| formula | symmetry | case | method | remark | result |
|---|---|---|---|---|---|
| diamond cubic Si | Fd-3m | interstitial N next to interstitial O, in its lowest form at each charge | HSE06 | a charge isn't stable at this strain | (+1/-1) transition level above the valence band maximum under -2% biaxial (001) in-plane strain, for the lowest-energy orientation 0.941 eV; (+1/-1) transition level above the valence band maximum under +2% biaxial (001) in-plane strain, for the lowest-energy orientation 0.890 eV |
| zinc-blende SiGe | - | silicon vacancy defect, chemically ordered alloy, most stable configuration at every charge state | HSE06 | the spin is unsure; it may have changed its form; not checked against measurements | (0/-1) transition level above the valence band maximum under -2% biaxial (001) in-plane strain, for the lowest-energy orientation 0.552 eV |